First-principles data

1. UFeC2 [#129], point defect Lu_{U}, on 1 of 8 sublattice sites: DFT (r2SCAN) average DOS within approximately ±0.4 eV of the Fermi level 0.916 states/eV per atom
2. Mg2Tl [P31m]: DFT-PBEsol average DOS within approximately ±0.4 eV of the Fermi level 0.370 states/eV per atom
3. UAu2Sn [#166], point defect Bi_{Sn}, on 1 of 8 sublattice sites: DFT-PBEsol average DOS within approximately ±0.4 eV of the Fermi level 1.753 states/eV per atom, net spin magnetic moment per cell 0.000 μB, largest local magnetic moment (spin contribution) 2.078 μB
4. MoP2 [Cmc21]: rev-vdW-DF2 average DOS within approximately ±0.4 eV of the Fermi level 0.186 states/eV per atom
5. Cu6InO8Cl [#225], point defect In_{i}×, 32 atoms per supercell: DFT-PBEsol average DOS within approximately ±0.4 eV of the Fermi level 0.395 states/eV per atom
6. Zr2Ta3Si4 [#14]: DFT-PBEsol average DOS within approximately ±0.4 eV of the Fermi level 0.359 states/eV per atom
7. Ge2SiC [#6]: SG4 (remark: doubtful: the average over energy may be far from the value at the Fermi level itself, and can even change the other way) average DOS within approximately ±0.4 eV of the Fermi level 0.095 states/eV per atom
8. SnGe [#8], point defect Bi_{Ge} (next to 2 Ge and 2 Sn), on 1 of 18 sublattice sites: r2SCAN+SOC average DOS within approximately ±0.4 eV of the Fermi level 0.133 states/eV per atom
9. La2Pt3AgSn4 [#115], point defect v_{La}×, 30 atoms per supercell: r2SCAN+SOC average DOS within approximately ±0.4 eV of the Fermi level 0.458 states/eV per atom
10. CaPdCd [#62], point defect Pd_{Cd}×, 24 atoms per supercell: OFR2 average DOS within approximately ±0.4 eV of the Fermi level 0.402 states/eV per atom
11. Nb5Ru [#65]: LAK average DOS within approximately ±0.4 eV of the Fermi level 0.793 states/eV per atom
12. TiCu2Al [#99], point defect Sc_{Ti} (site 2 of 3), on 1 of 12 sublattice sites: DFT (r2SCAN) average DOS within approximately ±0.4 eV of the Fermi level 0.454 states/eV per atom
13. Mg2TiSn [#123], point defect v_{Sn}×, 32 atoms per supercell: HISS average DOS within approximately ±0.4 eV of the Fermi level 0.385 states/eV per atom
14. Ti4Nb3Pd [Pmmm]: hybrid DFT (HSE06) average DOS within approximately ±0.4 eV of the Fermi level 1.153 states/eV per atom
15. Li3BaNb4O12 [Im-3], neutral Nb vacancy, 40-atom cell: HSE12s average DOS within approximately ±0.4 eV of the Fermi level 0.547 states/eV per atom
16. Yb2CdS4 [#141], point defect In_{Cd}, on 1 of 4 sublattice sites: DFT (r2SCAN) average DOS within approximately ±0.4 eV of the Fermi level 3.159 states/eV per atom